DFT results

Calculations on Ti6VSb2 in P-62m with DFT-r2SCAN yield a net moment of 0.00 μB per atom.

Calculations on Mg4W2O9 in C2/c with r²SCAN+U yield a net moment of 0.13 μB per atom.

With DFT-r2SCAN, we obtain for ScTaFeCo in P4mm a net moment of 0.00 μB per atom.

With DFT-r2SCAN, we obtain for CrCoRuGe in F-43m a net moment of 0.76 μB per atom.

Calculations on Ni3Zn in Pm-3m with DFT-r2SCAN yield a net moment of 0.36 μB per atom.

With DFT-r2SCAN, we obtain for TiMoMn4 in F-43m a net moment of 0.00 μB per atom.

With DFT-r2SCAN, we obtain for Sc3Ag2C in Cmmm a net moment of 0.18 μB per atom.

Calculations on YCoIr2Ga4 in R-3m with DFT-r2SCAN yield a net moment of 0.00 μB per atom.

With r²SCAN+rVV10, we obtain for SrPaBr6 in C2/c a net moment of 0.12 μB per atom.

Calculations on La2Mg2Co15 in R-3m with DFT-r2SCAN yield a net moment of 1.26 μB per atom.

With r²SCAN+U, we obtain for KPuTiO6 in P-31c a net moment of 0.11 μB per atom.

With DFT-r2SCAN, we obtain for ScFe4Si2 in Pnnm a net moment of 0.00 μB per atom.

With DFT-r2SCAN, we obtain for Ti2MnB2 in P4/mbm a net moment of 0.00 μB per atom.

With DFT-r2SCAN, we obtain for Pd2MnAl in P4/mmm a net moment of 0.00 μB per atom.

With r²SCAN+U, we obtain for Mg11Mn2O13 in Immm a net moment of 0.00 μB per atom.

Calculations on La5Ir2Sn in I4/mcm with DFT-r2SCAN yield a net moment of 0.05 μB per atom.

Calculations on Ni5ZrO4(BO3)2 in Pmc21 with r²SCAN+U yield a net moment of 0.11 μB per atom.

With r²SCAN+U, we obtain for K2BaV3F12 in C2/m a net moment of 0.39 μB per atom.

Calculations on FeRh6Pt in P-6m2 with DFT-r2SCAN yield a net moment of 0.00 μB per atom.

With DFT-r2SCAN, we obtain for Mo2FePt in P4/mmm a net moment of 0.00 μB per atom.

With r²SCAN+U+rVV10, we obtain for K3CaCr2Cl9 in P-3m1 a net moment of 0.53 μB per atom.

Calculations on Ca5FeSi6O18 in P-1 with r²SCAN+U yield a net moment of 0.13 μB per atom.

Calculations on KOsBr6 in C2/c with r²SCAN+rVV10 yield a net moment of 0.00 μB per atom.

With DFT-r2SCAN, we obtain for La2Ru3Ga5 in Ibam a net moment of 0.05 μB per atom.